DFT results

| formula | case | theory | remark | equilibrium charge state at E<sub>F</sub> = E<sub>VBM</sub> of Si [e] | q(E<sub>F</sub> = E<sub>C</sub>), Si [e] |
|---|---|---|---|---|---|
| P on Si's site near the interface of SiO2 on Si(001) (model 3) | 3.4 Å from interface 1 on the Si side | HSE06 hybrid DFT | one site in one model; shallow levels aren't counted | 1 | 0.00 |
| regular Si-Si bond with added H and F near the interface of Si4O5N2 on Si(001) | 1.0 Å from interface 1 on the Si side | HSE06 hybrid DFT | one site in one model; shallow levels aren't counted | 2 | 0.00 |
| interstitial H near the interface of Si3N4 on Si(111) | 5.8 Å into the Si from interface 1, bonded to 2 Si at charge +1, bonded to 1 Si at charge -1 | TASK | one site in one model; shallow levels aren't counted | 1 | -1 |
| H_i near the interfaces of the HfO<sub>2</sub>/SiO<sub>2</sub>/Si(110) stack | 1.8 Å into the amorphous SiO2 from interface 1, the upper (110) face of Si against SiO2, bonded to 1 O at charge +1, bonded to 1 Hf + 1 Si at charge -1 | TASK | one site in one model; shallow levels aren't counted; its depth differs with its charge | 1 | -1 |